{"formula": "m-ZrO2", "case": "Ge–N defect pair (Ge_Zr–N_O), charge 0, spin 1/2, on the O site with 3 Zr at a mean 2.09 Å, about C1 symmetry, nucleus: O with 3 Zr at 2.03 to 2.17 Å, 3.01 Å from the atom with the most spin", "xc": "HSE06 hybrid DFT", "remark": "this charge is never the stable one", "¹⁷O Fermi contact term [MHz]": -4.34, "anisotropic ¹⁷O hyperfine coupling constant b (A∥ = a + 2b) [MHz]": -3.05, "nuclear quadrupole coupling constant of ¹⁷O [MHz]": -0.68, "η": 0.60, "spin density integrated over the atom's Voronoi cell [electrons]": 0.018, "atomic s spin population ρs (PAW sphere) [electrons]": 0.001}
{"formula": "monoclinic HfO2", "sg": "P21/c", "case": "Lu on Hf's site next to Zr on Hf's site, charge 0, spin 1/2, about C1 symmetry, nucleus: O with 3 Hf at 2.04 to 2.17 Å, 2.7 Å from the atom with the most spin", "xc": "PBEsol on HSE06 geometries", "¹⁷O Fermi contact term [MHz]": -6.04, "anisotropic ¹⁷O hyperfine coupling constant b (A∥ = a + 2b) [MHz]": -14.6, "nuclear quadrupole coupling constant of ¹⁷O [MHz]": -1.46, "spin density integrated over the atom's Voronoi cell [electrons]": 0.094}
{"formula": "corundum (Al2O3)", "case": "Zr–H defect pair (Zr_Al–H_i), charge -2, spin 1, about C3 symmetry, nucleus: O with 3 Al at 1.79 to 1.88 Å and 1 Zr at 2.15 Å, 2.15 Å from the atom with the most spin, mean of 3 alike", "xc": "r2SCAN on HSE06 geometries", "remark": "in a test radical the isotropic part was over 25% off the all-electron value", "¹⁷O Fermi contact term [MHz]": -2.84, "anisotropic ¹⁷O hyperfine coupling constant b (A∥ = a + 2b) [MHz]": 2.31}